LiAlTe2 in I-42d was studied in HSE06, on the structure from r2SCAN+rVV10, where its ion-clamped dielectric constant from the HSE06 hybrid functional equals 5.55.
BiSbTe3 in R3m was studied in HSE06, on the structure from r2SCAN+rVV10, where its ion-clamped dielectric constant from the HSE06 hybrid functional equals 27.32.
Within HSE06, on the structure from r2SCAN+rVV10, potassium tetracyanocuprate(I) in R3c is found to have an ion-clamped dielectric constant from the HSE06 hybrid functional of 2.45.
MgV2O5 in Cmcm was studied in HSE06, on the structure from r2SCAN+U, where its ion-clamped dielectric constant from the HSE06 hybrid functional equals 3.40.
Within HSE06, on the structure from r2SCAN+U, TlNi2SbO6 in R3 is found to have an ion-clamped dielectric constant from the HSE06 hybrid functional of 4.85.
barium dititanate in Cmcm was studied in HSE06, on the structure from r2SCAN, where its ion-clamped dielectric constant from the HSE06 hybrid functional equals 4.92.
MgSb2Te4 in R-3m was studied in HSE06, on the structure from r2SCAN+rVV10, where its ion-clamped dielectric constant from the HSE06 hybrid functional equals 19.05.
Mg3VO4 in Pm-3m was studied in HSE06, on the structure from r2SCAN+U, where its ion-clamped dielectric constant from the HSE06 hybrid functional equals 3.51.
Within HSE06, on the structure from r2SCAN, cesium fluorochromate in Cc is found to have an ion-clamped dielectric constant from the HSE06 hybrid functional of 2.48.
CrSnAsO6 in P-31c was studied in HSE06, on the structure from r2SCAN+U, where its ion-clamped dielectric constant from the HSE06 hybrid functional equals 4.37.
Within HSE06, on the structure from r2SCAN+U, PbVO3 in P4mm is found to have an ion-clamped dielectric constant from the HSE06 hybrid functional of 5.15.
ordered Sr0.5Ca0.5O2 in P4/mmm was studied in HSE06, on the structure from r2SCAN, where its ion-clamped dielectric constant from the HSE06 hybrid functional equals 3.01.
Within HSE06, on the structure from r2SCAN, GeSi3O8 in P3221 is found to have an ion-clamped dielectric constant from the HSE06 hybrid functional of 2.45.
alamosite (lead metasilicate) was studied in HSE06, on the structure from r2SCAN0, where its ion-clamped dielectric constant from the HSE06 hybrid functional equals 3.50.
BaSn2O3 in Cmcm was studied in HSE06, on the structure from r2SCAN+rVV10, where its ion-clamped dielectric constant from the HSE06 hybrid functional equals 4.72.
Within HSE06, on the structure from r2SCAN, SmScO3 in Pnma is found to have an ion-clamped dielectric constant from the HSE06 hybrid functional of 4.19.
barium tellurite in P21/m was studied in HSE06, on the structure from r2SCAN+rVV10, where its ion-clamped dielectric constant from the HSE06 hybrid functional equals 3.56.
Within HSE06, on the structure from r2SCAN, RbCuO2 in Cmcm is found to have an ion-clamped dielectric constant from the HSE06 hybrid functional of 3.43.
NaGaTeO5 in C2/c was studied in HSE06, on the structure from r2SCANh, where its ion-clamped dielectric constant from the HSE06 hybrid functional equals 3.17.
palmierite-type strontium phosphate was studied in HSE06, on the structure from r2SCAN, where its ion-clamped dielectric constant from the HSE06 hybrid functional equals 2.88.
wurtz-stannite Li2CdGeO4 was studied in HSE06, on the structure from r2SCAN, where its ion-clamped dielectric constant from the HSE06 hybrid functional equals 3.13.
Ca2YNbO6 in P21/c was studied in HSE06, on the structure from r2SCANh, where its ion-clamped dielectric constant from the HSE06 hybrid functional equals 4.01.
LiCdBO3 in P-1 was studied in HSE06, on the structure from r2SCANh, where its ion-clamped dielectric constant from the HSE06 hybrid functional equals 2.98.
Within HSE06, on the structure from r2SCAN+rVV10, InSbS in C2/m is found to have an ion-clamped dielectric constant from the HSE06 hybrid functional of 7.99.
Within HSE06, on the structure from r2SCAN, zircon-type NbBO4 is found to have an ion-clamped dielectric constant from the HSE06 hybrid functional of 5.04.
LaMgGaO4 in Pnma was studied in HSE06, on the structure from r2SCAN, where its ion-clamped dielectric constant from the HSE06 hybrid functional equals 3.34.
rutile (titanium dioxide) was studied in HSE06, on the structure from r2SCAN, where its ion-clamped dielectric constant from the HSE06 hybrid functional equals 6.04. In experiments on TiO2 (P42/mnm), the electronic permittivity is 7.33 (rutile, low temperature).
Within HSE06, on the structure from r2SCANh, monoclinic zinc tungstate is found to have an ion-clamped dielectric constant from the HSE06 hybrid functional of 4.50.
HgFe2(AsO4)2(OH)2 in P21/c was studied in HSE06, on the structure from r2SCAN+U, where its ion-clamped dielectric constant from the HSE06 hybrid functional equals 3.77.
Within HSE06, on the structure from r2SCAN+rVV10, Rb2Sb4S7 in P-1 is found to have an ion-clamped dielectric constant from the HSE06 hybrid functional of 5.66.
perovskite gadolinium orthogallate was studied in HSE06, on the structure from r2SCAN, where its ion-clamped dielectric constant from the HSE06 hybrid functional equals 4.17.
Within HSE06, on the structure from r2SCAN, cubic Sc2O3 in Ia-3 is found to have an ion-clamped dielectric constant from the HSE06 hybrid functional of 3.91. Experimentally, it has an electronic permittivity of 3.96 (square of refractive index).